{"formula": "the reaction SiH2Cl2* → SiHCl2* + H* on Mo(111)", "xc": "r2SCAN+rVV10//rev-vdW-DF2", "remark": "not checked against measurements", "Δ_rE for separately adsorbed species [eV]": -0.98}
{"formula": "free-standing ZrO2 slab (parent phase: polar orthorhombic Pca21, orientation: (111), cation layers: 8)", "case": "bare slab, in-plane cell relaxed, areas taken before relaxation, polar axis [001]", "xc": "r2SCAN+rVV10", "remark": "not checked against measurements; includes the effect of the field from its faces' net charge", "energy gained by relaxing the in-plane lattice [meV per cation]": 2.3}
{"formula": "amorphous oxide of In and Ga in the atomic ratio 1:1", "case": "In atom (neighbours O at 2.03, 2.07, 2.08 and 2.12 Å; nearest metal In at 3.25 Å; 2.13 Å from the defect) at an O vacancy (charge +1; the missing O was bonded to 3 In and 1 Ga; nearest metals In at 1.9 Å, In at 2.1 Å, Ga at 2.4 Å, In at 2.6 Å and In at 3.8 Å)", "xc": "r2SCAN", "remark": "a learned potential made the glass; this form is never the stable one in HSE06", "atomic s spin population ρ_s in the PAW sphere [electrons]": 0.012, "p-projected spin density integrated over the atomic PAW sphere [electrons]": 0.013, "d contribution to the atomic spin moment inside the PAW sphere [electrons]": 0.010}
{"formula": "Hf3Cu4Si2", "sg": "P-62m, hexagonal", "case": "after r2SCAN structural relaxation", "xc": "r2SCAN + spin-orbit coupling + Boltzmann transport with a constant relaxation time", "remark": "the same calculation in r2SCAN missed its lab check on Hall coefficients for a constant mean free path; the mean Hall coefficient's sign depends on the scattering that is assumed", "weak-field ordinary Hall coefficient at 295 K with the magnetic field along the a axis [×10⁻¹⁰ m³/C]": -2.36, "initial slope dρ_H/dB of the ordinary Hall resistivity at 295 K for B ∥ c (negative if electron-like) [×10⁻¹⁰ m³/C]": 5.89, "orientationally averaged weak-field ordinary Hall coefficient at 295 K [×10⁻¹⁰ m³/C]": 0.394}
{"formula": "bixbyite indium oxide", "sg": "Ia-3, cubic", "case": "P_{In} center, In(C2) site, q = +2, without phonon-carrier scattering, n_def = 1e20 cm⁻³", "xc": "r2SCAN + T-matrix and Boltzmann transport", "remark": "this method missed its lab check on dopants that give free carriers", "κ_L (300 K, defect mass perturbation only) [W m⁻¹ K⁻¹]": 12.9}
{"formula": "gas-phase ion-pair dissociation e⁻ + GeCl2(OH2) → GeCl(OH2)⁺ + Cl⁻ + e⁻", "xc": "r2SCAN-D4//ωB97X-D3(BJ)", "remark": "not checked against measurements", "thermodynamic energy threshold E_thr at 0 K [eV]": 7.15}
{"formula": "monoclinic hafnium oxide", "sg": "P21/c, monoclinic", "case": "Hf_{i} center, total magnetic moment 1 μB for q = +1 and 0 μB for q = 0, metastable configuration at q = +1", "xc": "HSE06", "remark": "the host also self-traps holes; such values missed their lab check", "free-to-bound emission linewidth at 0 K (hole capture in charge state 0) [eV]": 0.43}
{"formula": "reaction Ru(dmpd)* + O* → Ru(CH3C(CH)CHC(CH2)CH3)* + OH* on Ru(10-15)", "case": "dmpd: 2,4-dimethylpentadienyl", "xc": "non-spin-polarized r2SCAN+rVV10//rev-vdW-DF2 in VASP", "remark": "the same calculation in rev-vdW-DF2 missed its lab check; these minima needn't be the lowest", "forward energy barrier measured from the nearest reactant-side minimum along the reaction path [eV]": 1.416, "reverse barrier height measured from the first local minimum past the saddle point [eV]": 0.343}
{"formula": "low-density a-InGaZnO4 (ρ = 4.75 g/cm³)", "case": "O atom (neighbours Ga at 1.78 Å (which has 4 O), Zn at 1.92 Å (4 O), Zn at 1.94 Å (3 O); 2.42 Å from the defect) at an O vacancy holding two H (charge +1; as two H on metals; the missing O was bonded to 1 In and 3 Zn; nearest metals Zn at 1.8 Å, In at 2.0 Å, Zn at 2.1 Å, Zn at 3.0 Å and Zn at 3.1 Å)", "xc": "r2SCAN", "remark": "a learned potential made the glass; the structure isn't a minimum in HSE06; this form is never the stable one in HSE06", "atomic s spin population ρ_s in the PAW sphere [electrons]": 0.004, "p-projected spin density integrated over the atomic PAW sphere [electrons]": 0.109}
{"formula": "gold (Au)", "sg": "Fm-3m, cubic", "case": "Zr on Au's site at the top of the slip by 1/6[11-2] on (111)", "xc": "PBEsol on r2SCAN geometries", "remark": "not checked against measurements", "segregation energy at the site closest to the fault plane (negative = bound) [eV]": 0.047, "ΔE_seg (most favorable site near the fault, negative = segregation favored) [eV]": -0.006}
{"formula": "reaction C6H6* → cyclo[CCHCHCHCHCH]* + H* on Si-terminated tetragonal WSi2(112)", "xc": "RPBE//rev-vdW-DF2", "remark": "the reactant is unbound in this method, so this means little", "activation barrier relative to the adsorbed reactant [eV]": 0.95}
{"formula": "Pt3Ga7", "sg": "Im-3m, cubic", "case": "after r2SCAN structural relaxation", "xc": "r2SCAN + spin-orbit coupling + Boltzmann transport with a constant mean free path", "remark": "not checked against measurements", "transverse orbital magnetoresistance Δρ/ρ at Bλ = 100 T nm (averaged over three axes) [%]": 3.4, "transverse orbital magnetoresistance Δρ/ρ at Bλ = 1000 T nm (averaged over three axes) [%]": 59, "longitudinal orbital MR (three-axis average, field × mean free path = 100 T nm) [%]": 1.9, "longitudinal orbital MR (three-axis average, field × mean free path = 1000 T nm) [%]": 31}